First-principles data

compound	system	functional	remark	result
RuCp2 adsorbed on amorphous Si2N2O with 1.7 NH2, 3.4 OH and 3.4 NH per nm²	non-dissociative adsorption, θ = 0.85 nm⁻²	r2SCAN+rVV10	one small patch, and a learned potential made the glass; the surface is metastable, as it has a lower form	shortest nonbonded Ru···H distance between adsorbate Ru and surface H 2.83 angstrom; largest change in Ru–C bond distance upon adsorption 0.016 angstrom
RuCp2 adsorbed on Si0.5Ge0.5(100)-(2×1), with one H on each dimer atom	non-dissociative adsorption, θ = 0.82 nm⁻²	r2SCAN+rVV10	one random arrangement of the alloy	shortest nonbonded Ru···H distance between adsorbate Ru and surface H 3.18 angstrom
RuCp2 adsorbed on α-cristobalite SiO2(101) with 4.9 single silanols per nm²	coverage 0.61 per nm², intact	r2SCAN+rVV10	-	shortest nonbonded Ru···H distance between adsorbate Ru and surface H 2.58 angstrom; largest change in Ru–C bond distance upon adsorption 0.020 angstrom
Ru(EtCp)2 adsorbed on hydroxylated wurtzite ZnO(10-10), with 3.0 terminal OH, 3.0 bridging OH and 3.0 H2O per nm²	non-dissociative adsorption, θ = 0.75 nm⁻²	r2SCAN+rVV10	-	shortest nonbonded Ru···H distance between adsorbate Ru and surface H 2.67 angstrom; largest change in Ru–C bond distance upon adsorption 0.017 angstrom
RuCp2 adsorbed on Ge(100)-(2×1), with one H on each dimer atom	coverage 0.78 per nm², intact	r2SCAN+rVV10	-	shortest nonbonded Ru···H distance between adsorbate Ru and surface H 3.19 angstrom